Computed values

Formula	Symmetry	Functional	Remark	Result
C18H12F4MnN2O6	P-1	r2SCAN+rVV10	-	theoretical monolayer bandgap Eg 0.80 eV; theoretical smallest monolayer direct gap within a single spin channel 0.86 eV
C10H8Cl2MnN2	Pban	HSE	-	theoretical monolayer bandgap Eg 2.12 eV
CaBiSe2F	P4/nmm	HSE	-	theoretical monolayer bandgap Eg 1.14 eV
HfVSe4	P2/m	r2SCAN+rVV10	-	theoretical monolayer bandgap Eg 0.00 eV
HoErGeBr2	P3m1	HSE	4f levels left out	theoretical monolayer bandgap Eg 0.53 eV
HfSeS	P21/m	r2SCAN+rVV10	-	theoretical monolayer bandgap Eg 1.16 eV; theoretical minimum vertical band gap of the free-standing layer 1.21 eV; theoretical single-layer band gap including spin-orbit interaction 1.09 eV
ZrBr2	R3m	HSE	-	theoretical monolayer bandgap Eg 1.35 eV
PtP2S6	C2	HSE	-	theoretical monolayer bandgap Eg 2.15 eV